{"compound": "gas-phase dissociative electron attachment e⁻ + SiF2(OtBu) → SiF(OtBu)⁻ + F", "method": "CCSD(T)//ωB97X-D3(BJ)", "remark": "not checked against measurements", "thermochemical reaction threshold ΔE(0 K) [eV]": 4.61}
{"compound": "gas-phase dissociative ionization e⁻ + Zr(OMe)4(SMe2) → Zr(OMe)4⁺ + Me2S + 2 e⁻", "method": "r2SCAN-D4//ωB97X-D3(BJ)", "remark": "not checked against measurements", "thermochemical reaction threshold ΔE(0 K) [eV]": 9.07}
{"compound": "the gas-phase ion-pair formation e⁻ + HfCl2(NEtMe) → HfCl(NEtMe)⁺ (rearranged) + Cl⁻ + e⁻", "method": "CCSD(T)//ωB97X-D3(BJ)", "remark": "not checked against measurements", "thermochemical reaction threshold ΔE(0 K) [eV]": 7.85}
{"compound": "gas-phase ion-pair formation e⁻ + GaMe2(NMe3) → GaMe2⁻ + NMe3⁺ + e⁻", "method": "CCSD(T)//ωB97X-D3(BJ)", "remark": "not checked against measurements", "thermochemical reaction threshold ΔE(0 K) [eV]": 7.63}
{"compound": "PH(NiPr2)⁺ + H + 2e⁻ channel in electron ionization of gaseous PH2(NiPr2)", "method": "B2GP-PLYP-D3(BJ)//ωB97X-D3(BJ)", "remark": "not checked against measurements", "thermochemical reaction threshold ΔE(0 K) [eV]": 9.26}
{"compound": "the gas-phase dissociative electron attachment e⁻ + YCl3(PMe3) → YCl3⁻ + PMe3", "method": "B2GP-PLYP-D3(BJ)//ωB97X-D3(BJ)", "remark": "not checked against measurements", "thermochemical reaction threshold ΔE(0 K) [eV]": 0.10}
{"compound": "gas-phase dissociative electron attachment e⁻ + P(SMe)3 → P(SMe)2⁻ + SMe", "method": "B2GP-PLYP-D3(BJ)//ωB97X-D3(BJ)", "remark": "not checked against measurements", "thermochemical reaction threshold ΔE(0 K) [eV]": 0.94}
{"compound": "gas-phase dissociative electron attachment e⁻ + Co(vtms)(CO)(NO) → Co(CO)(NO)⁻ + SiMe3(vinyl)", "system": "vtms: vinyltrimethylsilane", "method": "r2SCAN-D4//ωB97X-D3(BJ)", "remark": "not checked against measurements", "thermochemical reaction threshold ΔE(0 K) [eV]": 0.43}
{"compound": "gas-phase dissociative electron attachment e⁻ + Cu(acac)(PMe3) → Cu(PMe3)⁻ (as loosely held pieces) + acac", "system": "acac: acetylacetonato", "method": "PBE0-D3(BJ)//ωB97X-D3(BJ)", "remark": "not checked against measurements", "thermochemical reaction threshold ΔE(0 K) [eV]": 3.72}
{"compound": "gas-phase dissociative ionization e⁻ + InMe3(NCMe) → InMe3⁺ + MeCN + 2 e⁻", "system": "NCMe: acetonitrile", "method": "CCSD(T)//ωB97X-D3(BJ)", "remark": "not checked against measurements", "thermochemical reaction threshold ΔE(0 K) [eV]": 8.57}
{"compound": "gas-phase ion-pair formation e⁻ + RuH(iPr-amd)(CO)2 → Ru(iPr-amd)(CO)2⁺ + H⁻ + e⁻", "system": "iPr-amd: N,N'-diisopropylacetamidinato", "method": "B2GP-PLYP-D3(BJ)//ωB97X-D3(BJ)", "remark": "not checked against measurements; a ground state's spin is unsure", "thermochemical reaction threshold ΔE(0 K) [eV]": 9.32}
{"compound": "gas-phase ion-pair formation e⁻ + Cu(acac)(NMe3) → Cu(acac)⁻ + NMe3⁺ + e⁻", "system": "acac: acetylacetonato", "method": "r2SCAN-D4//ωB97X-D3(BJ)", "remark": "not checked against measurements", "thermochemical reaction threshold ΔE(0 K) [eV]": 8.39}
{"compound": "gas-phase dissociative ionization e⁻ + Te(tBu)Cl → Te(tBu) + Cl⁺ + 2 e⁻", "method": "CCSD(T)//ωB97X-D3(BJ)", "remark": "not checked against measurements", "thermochemical reaction threshold ΔE(0 K) [eV]": 15.60}
{"compound": "gas-phase dissociative electron attachment e⁻ + Ti(OEt)2 → Ti(OEt) + OEt⁻", "method": "CCSD(T)//ωB97X-D3(BJ)", "remark": "not checked against measurements; a ground state's spin is unsure", "thermochemical reaction threshold ΔE(0 K) [eV]": 3.62}
{"compound": "gas-phase dissociative electron attachment e⁻ + ZrH(iPr)3 → Zr(iPr)3 + H⁻", "method": "ωB97M-V//ωB97X-D3(BJ)", "remark": "not checked against measurements", "thermochemical reaction threshold ΔE(0 K) [eV]": 2.54}
{"compound": "the gas-phase dissociative electron attachment e⁻ + Se(NH2)(NHtBu) → Se(NH2)⁻ + NHtBu", "method": "r2SCAN-D4//ωB97X-D3(BJ)", "remark": "not checked against measurements", "thermochemical reaction threshold ΔE(0 K) [eV]": 0.71}
{"compound": "the gas-phase dissociative electron attachment e⁻ + Co(SiCl3)(CO) → Co(SiCl3)⁻ + CO", "method": "CCSD(T)//ωB97X-D3(BJ)", "remark": "not checked against measurements; a ground state's spin is unsure", "thermochemical reaction threshold ΔE(0 K) [eV]": -0.08}
{"compound": "the gas-phase dissociative electron attachment e⁻ + Hf(NMe2)(OH)3 → Hf(OH)3 + NMe2⁻", "method": "CCSD(T)//ωB97X-D3(BJ)", "remark": "not checked against measurements", "thermochemical reaction threshold ΔE(0 K) [eV]": 3.48}
{"compound": "ionizing electron–MnCl(CO)3 collision producing MnCl(CO)2 + CO⁺ + 2e in the gas phase", "method": "CCSD(T)//ωB97X-D3(BJ)", "remark": "not checked against measurements; some of this molecule's thresholds have a large triples correction", "thermochemical reaction threshold ΔE(0 K) [eV]": 15.25}
{"compound": "gas-phase dissociative electron attachment e⁻ + ScCp2(SH) → ScCp2 + SH⁻", "method": "r2SCAN-D4//ωB97X-D3(BJ)", "remark": "not checked against measurements", "thermochemical reaction threshold ΔE(0 K) [eV]": 1.63}
{"compound": "gas-phase dissociative electron attachment e⁻ + YEt2(NH2) → YEt2⁻ (rearranged) + NH2", "method": "CCSD(T)//ωB97X-D3(BJ)", "remark": "not checked against measurements", "thermochemical reaction threshold ΔE(0 K) [eV]": 3.29}
{"compound": "gas-phase ion-pair formation e⁻ + TePhCl → TeCl⁻ + Ph⁺ + e⁻", "method": "CCSD(T)//ωB97X-D3(BJ)", "remark": "not checked against measurements", "thermochemical reaction threshold ΔE(0 K) [eV]": 8.64}
{"compound": "gas-phase dissociative electron attachment e⁻ + MgCp(NHtBu) → MgCp + NHtBu⁻", "method": "B2GP-PLYP-D3(BJ)//ωB97X-D3(BJ)", "remark": "not checked against measurements", "thermochemical reaction threshold ΔE(0 K) [eV]": 2.59}
{"compound": "gas-phase dissociative electron attachment e⁻ + LaH(tBu)2 → LaH(tBu) + tBu⁻", "method": "ωB97M-V//ωB97X-D3(BJ)", "remark": "not checked against measurements", "thermochemical reaction threshold ΔE(0 K) [eV]": 2.64}